First-principles data

With GAM, we obtain for cubic Ba2GdSbO6 (Fm-3m) (remark: doubtful) a direction-averaged hole mass m_h (harmonic mean) of 1.467 m₀.
With HSE06+D3, we obtain for monoclinic C4H6N2S3 (P2_1/c) (remark: doubtful) a direction-averaged hole mass m_h (harmonic mean) of 4.644 m₀.
With SCAN+rVV10, we obtain for GaAsAl4N2P4 (Cm) a direction-averaged hole mass m_h (harmonic mean) of 1.046 m₀.
Calculations on trigonal Cd5ZnSSe5 (P3m1) (biaxially strained by -2% in the (0001) plane) with PBEsol yield a direction-averaged hole mass m_h (harmonic mean) of 0.169 m₀, an E(ε) − E(0) of 6.054 meV atom⁻¹ and an average of the two in-plane principal stresses (tension taken as positive) of -1.759 GPa.
Calculations on rhombohedral ordered Ca2PBr0.5I0.5 (R-3m) with r2SCAN yield a direction-averaged hole mass m_h (harmonic mean) of 0.762 m₀, a Voigt–Reuss–Hill shear modulus of 23.84 GPa, a Hill-averaged Young's modulus of 58.93 GPa, an elastic tensor component C11 of 79.40 GPa and an elastic tensor component C12 of 21.91 GPa.
Calculations on rhombohedral Ag2ZrWO6 (R3) with r2SCAN (remark: doubtful) yield a direction-averaged hole mass m_h (harmonic mean) of 2.951 m₀.
Calculations on monoclinic C4H9N7 (P2_1/m) (P = 6 GPa) with r²SCAN+D3(BJ) (remark: doubtful) yield a direction-averaged hole mass m_h (harmonic mean) of 5.025 m₀.
Calculations on cubic GaN (+1.6% uniaxial strain parallel to [110]) with GLLB-SC yield a direction-averaged hole mass m_h (harmonic mean) of 0.396 m₀. In the lab, unstrained GaN (phase not stated) shows a hole mass of 0.6 m_e (4 K).